Compound, Symmetry, Case, Method, Remark, Result
hafnium silicide HfSi, "Pnma, #62", "randomly placed Hf vacancies, concentration 12% on the hafnium sublattice, 6.2 per 100 sites overall, frozen ions, orientationally averaged", r2SCAN + Kubo-Greenwood on PBEsol geometries, "not checked against measurements; spin-orbit coupling, which is left out, would probably raise it", residual electrical resistivity 184 μΩ cm; ρ_res/c (c = defect concentration) 29 μΩ cm per % of sites
alpha-quartz SiO2, P3221, "Zr migration by the interstitial mechanism, path: the lowest for long-range travel along one line, charge +2", DFT-PBEsol, not checked against measurements, migration barrier Em 0.36 eV; migration volume (positive if pressure raises the barrier) 7.3 Å3
intermediate of the gas-phase reaction C6H5NH2 + SiCl(OSiH3)3 → HCl + Si(OSiH3)3(NHC6H5), -, "singlet, whose only reacting bonds are the old H-N and the new Si-N; second reactant: a molecular model of a chloride; surface modeled: silica", PW6B95-D3(BJ)//ωB97X-D3(BJ), not checked against measurements, enthalpy at 298 K with respect to the infinitely separated reactants 11.6 kJ/mol
transition state for the abstraction channel leading to NiCl + CH₃Cl in the gas-phase reaction of NiCl₂ with CH₃, -, "doublet path, step 1 of 2", ωB97X-D3(BJ), -, absolute frequency of the imaginary mode 402 cm⁻¹; Ni–C bond length (additional bond between the reactants) 2.18 Å; bond order (Mayer) of the additional Ni···C bonding interaction between the reactants 0.45; Hirshfeld charge of the first reactant fragment -0.21 e; net spin population (α − β) on the first reactant moiety 1.09
the gas-phase dissociation TaCl4(NEt2)⁻ → TaCl4⁻ + NEt2, -, -, ωB97M-V//ωB97X-D3(BJ), not checked against measurements; a ground state's spin is unsure, fragmentation energy at 0 K 3.40 eV
[Pb(HO₂)(H₂O)₄]⁺ dissolved in water, -, "roughly square pyramidal, singlet, ligand bound by 1 O, protonated at O; ligand, in any protonation state: peroxide", B3LYP-D4/C-PCM with no outer waters, -, Pb–O bond distance to the ligand 2.306 Å; distance from Pb to the nearest coordinated water oxygen 2.596 Å; max. lead–water bond length r(Pb–Ow) 2.755 Å
the gas-phase ion-pair formation e⁻ + AlMe2(OMe) → AlMe(OMe)⁺ + CH3⁻ + e⁻, -, -, B2GP-PLYP-D3(BJ)//ωB97X-D3(BJ), not checked against measurements, 0 K thermochemical threshold energy 9.80 eV
"SiMe4 adsorbed on hydroxylated monoclinic ZrO2(-111), with 4.5 bridging OH per nm²", -, "undissociated, 0.75 molecules/nm²", ωB97M-V//r2SCAN+rVV10, not checked against measurements, E_ads (negative for stable adsorption) -0.66 eV
gaseous Ga(OH)3, -, name: trihydroxogallium, ωB97X-D3(BJ), -, Hirshfeld atomic charge of Ga 0.69 e; Hirshfeld q(OH) per ligand -0.23 e
rearranged configuration of the OH-covered amorphous InGaZnO₄ surface after exchange of 6.9 OH groups per nm² for F, -, "reaction OH(surface) + HF(g) → F(surface) + H2O(g), periodic surface cell, 1.16 nm² in area", rev-vdW-DF2//r2SCAN+rVV10, not checked against measurements; one patch of a glass that a learned potential made, "mean ΔE_rxn from zero up to this coverage -0.11 eV; avg. reaction energy, initial coverage 5.2 nm⁻², final coverage as stated 0.04 eV"
hydrogen-passivated Si(100)-2×1 surface with one hydrogen atom on each dimer atom, -, "etch step (*Si)2SiBr2 + HBr(g) → (*Si)SiBr3 + *SiH (HBr breaking the Si-Si back bond; once the site has reacted with 1 HBr), simulation box with 1.18 nm² in-plane area", transition-state theory on HSE06-D3(BJ)//r2SCAN+rVV10, r2SCAN+rVV10 missed its lab check on barriers, "decadic logarithm of the barrier-crossing frequency per vacant site in s⁻¹ from the gas at 1 Torr and 25 °C -17.7; decadic logarithm of the barrier-crossing frequency per vacant site in s⁻¹ from the gas at 1 Torr and 250 °C -8.8; decadic logarithm of the barrier-crossing frequency per vacant site in s⁻¹ from the gas at 1 Torr and 600 °C -4.0; log10 of the forward rate constant (s⁻¹) at 25 °C, starting from the adsorbed reactant -12.0; log10 of the forward rate constant (s⁻¹) at 250 °C, starting from the adsorbed reactant -1.8"
wurtzite GaN with Lu on 33.3% of the cation sites, -, "stress-free, one quasi-random Ga32Lu16N48 cell", DFT-r2SCAN, not checked against measurements, "low-frequency dielectric constant for E ⊥ c, clamped cell 10.51; static dielectric tensor component ε33 at fixed strain 12.98"